Calculated properties

Crystal  Symmetry  System  Functional  Remark  Result
In2Ga2P3Bi  Cm  -  PBE  doubtful  density of states N(E) averaged over approximately E$_{F}$ ± 0.2 eV 0.097 states/eV per atom
InAl$_{2}$As$_{3}$  P3m1, trigonal  with the lattice vectors of InAl$_{2}$Sb$_{3}$  HSE06  -  calculated lowest direct bandgap 0.186 eV